Calculated properties

With PBEsol, we obtain for BaHfN₂ [#122] a mean electron mass of 0.35 m_e.
Calculations on BrCl₃Lu₂S₄Sc₂ [#42] with rVV10 yield a mean electron mass of 1.60 m_e.
With r2SCAN, we obtain for KNa₅O₂S [#8] a mean electron mass of 0.35 m_e.
With PBEsol, we obtain for Cl₄Cs₂InK [#10] a mean electron mass of 0.63 m_e.
Calculations on Ga3AlSb3As [Pm] with TASK yield a mean electron mass of 0.05 m_e.
With SCAN+rVV10, we obtain for AuK₃O₂Rb₂Te [#25] (remark: doubtful) a mean electron mass of 0.96 m_e.
Calculations on BrCa₂ClO₂Zn [#107] with r2SCAN (remark: doubtful) yield a mean electron mass of 0.86 m_e.
With TM, we obtain for InGaS2 [Pmn21] a mean electron mass of 0.50 m_e.